Calculated properties

orthorhombic BiNO4 (Aem2, no. 39) by HISS+SOC → computed band gap Eg 4.3 eV
monoclinic Zn4Se2TeS (Pm, no. 6) by r2SCAN meta-GGA → computed band gap Eg 1.3 eV